gaseous Ni(PMe3), name: (trimethylphosphine)nickel by binary-encounter-Bethe (BEB) theory on Hartree-Fock orbitals with an ωB97M-V threshold (remark: not checked against measurements; its ionization threshold is unsure; a ground state's spin is unsure) => total electron-impact ionization cross section at 50 eV 16.0 Å², total electron-impact ionization cross section at 70 eV 17.1 Å², total electron-impact ionization cross section at 100 eV 17.0 Å², total electron-impact ionization cross section at 200 eV 14.2 Å², total electron-impact ionization cross section at 500 eV 8.94 Å², total electron-impact ionization cross section at 1000 eV 5.61 Å²
gaseous MoCpCl2, name: dichloro(cyclopentadienyl)molybdenum by binary-encounter-Bethe (BEB) theory on G0W0 levels//ωB97X-D3(BJ) (remark: not checked against measurements) => total electron-impact ionization cross section at 50 eV 23.4 Å², total electron-impact ionization cross section at 70 eV 24.3 Å², total electron-impact ionization cross section at 100 eV 23.3 Å², total electron-impact ionization cross section at 200 eV 18.2 Å², total electron-impact ionization cross section at 500 eV 10.6 Å², total electron-impact ionization cross section at 1000 eV 6.36 Å²